Calculated properties

* reaction Ir(cod)(Cp)* → Ir(cod)* + (Cp)* on Ir(211) precovered with 7.7 O per nm², 1.82 nm² cell, cod: 1,5-cyclooctadiene: rev-vdW-DF2 (remark: DFT didn't follow the whole path) breaking Ir-C bond distance at the TS 2.71 Å, imaginary frequency of the transition state (magnitude, rigid slab) 127 cm^-1, net Bader charge of the adsorbate at the transition state 0.78 e, E_ZPE(TS) − E_ZPE(IS) -0.01 eV